ZnCo$_2$HfGe$_2$ (space group P$\bar{3}$m1, no. 164); PBEsol; bulk modulus: 166 GPa
NaAgCdS2 (space group P3m1); PET-OMat-S (machine-learned potential); bulk modulus: 33 GPa
Sc4As3N (space group Pm-3m); PET-OMAD-S (machine-learned potential); bulk modulus: 104 GPa
Sr$_5$TeS$_3$Se (space group Cm, no. 8); r²SCAN; bulk modulus: 46 GPa
CdSc2InN (space group P4/mmm); MACE-MPA-0 (machine-learned potential); bulk modulus: 86 GPa
Ba2CuPdSn6 (space group Amm2); PBEsol; bulk modulus: 60 GPa
Ti3RhZn2 (space group P4mm); PBEsol; bulk modulus: 143 GPa
Co$_2$RuV (space group P4/mmm, no. 123); PET-OMat-S (machine-learned potential); bulk modulus: 236 GPa
NbTaC (space group P31m, no. 157); SevenNet-0 (machine-learned potential); bulk modulus: 275 GPa
Cd$_2$Mg$_2$TeS$_3$ (space group Cm, no. 8); PBEsol; bulk modulus: 52 GPa
InPd$_6$Ta (space group P4/mmm, no. 123); PBEsol; bulk modulus: 199 GPa
In$_4$TlI$_5$ (space group Immm, no. 71); PBEsol; bulk modulus: 18 GPa
Zr$_2$CO (space group P4/mmm, no. 123); HSE06; bulk modulus: 239 GPa
Hg$_3$Se$_2$Te (space group P3m1, no. 156); Stillinger-Weber (force field); bulk modulus: 47 GPa
trigonal Au2BaP2Sr (space group P-3m1, No. 164); PBEsol; bulk modulus: 69 GPa
GaY$_2$Sb$_4$ (space group P$\bar{4}$m2, no. 115); PET-OMAD-S (machine-learned potential); bulk modulus: 58 GPa